Computed values

low-density amorphous structure of InGaZnO₄ at 4.75 grams per cubic centimetre, Ga atom (neighbours O at 1.84, 1.86, 1.91 and 1.94 Å; nearest metal Ga at 2.81 Å; 4.01 Å from the defect) at an O vacancy with two H 3.0 Å away (charge +1; as H2; the missing O was bonded to 1 Ga and 2 Zn; the metals nearest to the vacant site are Ga at 1.8 Å, Zn at 2.6 Å, Zn at 2.8 Å, In at 3.1 Å and Ga at 3.7 Å) by HSE06 on r2SCAN geometries (remark: a learned potential made the glass; the structure isn't a minimum in HSE06; this form is never the stable one in HSE06) -> local s spin magnetization inside the PAW sphere 0.002 electrons, l = 1 projected spin population in the atom's PAW augmentation sphere -0.001 electrons, n_d↑ − n_d↓ in the atom's PAW sphere 0.002 electrons